DFT results

monoclinic As2Se3 (P21/c), interstitial O atom (O_{i})
functional: r2SCAN+rVV10
remark: the guest may have taken a host atom's site
nearest-neighbour distance d_NN of O (neighbour: As), charge +2: 1.82 Å

Si, In–Cr defect pair (In_{Si}–Cr_{i}), charge 0, spin 5/2, about C3v symmetry, nucleus: Cr with 9 Si at 2.50 to 2.81 Å and 1 In at 2.64 Å, part of the defect and with the most spin
functional: DD-PBE0 on HSE06 geometries
net unpaired spin inside the atomic Voronoi polyhedron: 3.726 electrons

C (Fd-3m), Be–Ge defect pair (Be_{C}–Ge_{C}), ground-state configuration in each charge state
functional: DD-r2SCAN
relaxation volume of the defect with charge 0: 11.0 Å³
rate of change of formation energy with (001) in-plane biaxial tensile strain at charge 0: -574 meV/%
strain derivative of the defect formation energy for uniaxial stress along [110] (tensile strain positive), charge state 0, minimum over defect orientations: -409 meV/%
highest slope of formation energy vs. tensile strain among defect orientations, uniaxial stress along [110], charge 0: -159 meV/%

5-layer stack of BN in Ab Ca Ab Ba Ab stacking, sites labeled bottom to top, uppercase for anions and lowercase for cations
functional: rev-vdW-DF2
remark: not checked against measurements; this method probably binds layers somewhat too strongly
interlayer adhesion energy per interface: 21.24 meV/Å²